Simulation summary

formula	symmetry	system	method	surface formation energy [J/m^2]
LaPt4Ag	F-43m	(311) surface	r²SCAN	1.56
Se8S	P2/c	(102) surface	r²SCAN+rVV10	0.18
Mg1 Ni2 O8 V2	Cmce	(130) facet	r²SCAN	1.08
B2 Cs2 K1 O6 Sc1	P2<sub>1</sub>	(100) facet	r²SCAN	0.45